Simulation summary

1. breakdown of SiH2CH3 already adsorbed on ruthenium (0001) into CH3* and SiH2*: harmonic transition-state theory on RPBE//rev-vdW-DF2 (remark: the barrier may be far too high, as the path may not begin at the reactant's lowest pose) 300 °C reverse rate constant per site at unit coverages, log10(k/s⁻¹) 7.6
2. a-Ga2O3:O_i, site geometry at q = 0: peroxide, O(1)–Ga 1.92, 2.08 Å, O(2)–Ga 1.89, 2.10 Å, EF = EC, ½O2 reference: DD-PBE0 (remark: a learned potential made the glass; not checked against measurements, and a related check on crystals missed; one site in one model; includes a lasting rearrangement of the glass) defect formation energy, q = -2 -3.09 eV
3. the aqueous cleavage of the Si-O bond of Si(OH)3-OGe(OH)3 (a cluster model of SiGe's oxide) by HF, 3 further explicit waters, etchant at 1 mol/L, associative path: ωB97M-V/SMD//B3LYP-D4 (remark: this method missed its lab check) G_rel of the product complex (25 °C, reference: infinitely separated reactants) -1.9 kJ/mol
4. YNi12B6 in R-3m, r2SCAN structure: HSE06 ballistic conductance per unit area across the (0001) plane 0.558 ×10¹⁵ S/m², ballistic conductance per unit area across the (10-10) plane 0.506 ×10¹⁵ S/m², ballistic conductance per unit area across the (11-20) plane 0.498 ×10¹⁵ S/m², ballistic conductance per unit area across the (10-11) plane 0.521 ×10¹⁵ S/m²
5. an isolated pair of neutral O and Cs atoms, lowest electronic state found, relative to the separate atoms: scalar-relativistic MP2 (remark: not checked against measurements) V(r = 1.8 Å) -1.670 eV, V(r = 2 Å) -2.688 eV
6. AlClI3* dissociation to AlClI2* + I* on the IrAl(110) surface exposing both Al and Ir: RPBE//rev-vdW-DF2 (remark: this method puts whole depositions too far uphill; a bond is so stretched that an adsorbate may be little more than its pieces) ΔEr (each adsorbed species calculated separately) -0.66 eV
7. the aqueous equilibrium [Cu(NH3)3(H2O)2]²⁺ + NH3 ⇌ [Cu(NH3)4(H2O)2]²⁺: ωB97M-V/C-PCM//B3LYP-D4 with no outer waters (remark: the same calculation in ωB97M-V/SMD missed its lab check) log stability constant (log₁₀ K) at 25 °C 5.5
8. TiHCl2⁺ formation from gas-phase TiHCl3 (e⁻ + TiHCl3 → TiHCl2⁺ + Cl + 2e⁻): r2SCAN-D4//ωB97X-D3(BJ) (remark: not checked against measurements; a ground state's spin is unsure) thermochemical threshold at 0 K 12.89 eV
9. Ir(CH2CHCH)* → Ir* + CH2CHCH* on the Si-terminated IrSi(011) surface (b < a < c): RPBE//rev-vdW-DF2 (remark: this method puts whole depositions too far uphill) ΔEr (each adsorbed species calculated separately) 0.28 eV
10. 6-atom Cu cluster on the bare (001) surface of tetragonal, β-Mo2N-type W2N, energetically best mounded or standing shape: PBEsol (remark: the surface is metastable, as it has a lower form) minimum Cu–Cu distance within the cluster 2.32 Å, shortest adsorbate–N(surface) distance 2.02 Å, net Bader charge of the cluster -0.41 e, Hirshfeld net spin population N↑ − N↓ of the cluster 0.0 μB, adhesion energy relative to the free cluster frozen in its supported geometry (positive = bound) 8.90 eV
11. the reaction CNH* → NH* + C* on Mo(111): r2SCAN+rVV10//rev-vdW-DF2 (remark: the same calculation in rev-vdW-DF2 missed its lab check) activation energy from the adsorbed reactant 0.62 eV
12. amorphous In-Zn-O with In:Zn = 1:1, O atom (bonded to 2 In and 2 Zn; to 2 In and 1 Zn without the defect; 2.11 Å from the defect) at an O vacancy holding one H (charge -1; as H on metal; the missing O was bonded to 2 In and 1 Zn; nearest metals In at 1.9 Å, Zn at 2.1 Å, In at 2.2 Å, In at 3.2 Å and Zn at 3.6 Å): r2SCAN (remark: such values missed their lab check; a learned potential made the glass; the structure isn't a minimum in HSE06; it may ionize in a larger cell; metals trap two of the electrons, and in HSE06 such forms are almost never as stable as charge +1) C_Q (e²qQ/h) of ¹⁷O -1.74 MHz, electric-field-gradient (EFG) asymmetry η 0.58
13. B-niobium(V) oxide in C2/c, molybdenum on the niobium site: HSE06 (remark: less sure for a partly filled d or f shell; the host's gap is unsure) (1+/0) charge transition level above the VBM 2.93 eV, (1+/0) charge transition level below the CBM 1.24 eV
14. m-HfO2 (001) slab in vacuum (P21/c, 6 cation layers), 2×1 cell, bare, doped with 1 La for Hf and 1 interstitial H per 53 Å² cell, dopants in the second cation layer: one-shot HSE06 on r2SCAN+rVV10 orbitals and geometries (remark: not checked against measurements; includes a lasting rearrangement of the host; includes a move of the H to the surface; the k-mesh can miss a band edge) vacuum level on the side nearer the dopants minus the valence band edge energy 7.96 eV, ionization energy (IE) on the side opposite the dopants 8.18 eV, electron affinity (EA) at the face closest to the dopants 2.57 eV, χ (surface far from the dopants) 2.79 eV, calculated bandgap energy (counting any surface states) 5.39 eV
15. AlN in non-crystalline form, reaction Al-N + HCl → Al-Cl + H-N of one molecule with one Al-N bond, at one 1.85 Å bond picked for a low transition state, with the attacked Al bonded to 4 N, and the leaving N to 4 Al at angles of 88°, 92° and 113° to the bond, before the molecule comes: r2SCAN+rVV10 (remark: a learned potential made the glass) net charge on the attacked Al by Bader partitioning 2.39 e, leaving N Bader charge -2.40 e
16. (101) surface of α-cristobalite SiO2 with a single-silanol density of 4.9 nm⁻², surface O atom (bonded to Si, and to Hf of the adsorbate; 0.4 Å below the adsorbate-free surface's top heavy atom) beside the adsorbed product of the step O-Hf(C5H5)(NMe2)2* + O3 → O-Hf(NMe2)2(C5H5O3)* (earlier: HfCp(NMe2)3 binds at O-H and loses NMe2 as HNMe2), coverage 0.61 × 10¹⁴ cm⁻²: r2SCAN+rVV10 (remark: the product may have lower forms) interatomic distance between bonded O and Si atoms 1.60 Å, substrate–adsorbate bond distance d(O–Hf) 1.97 Å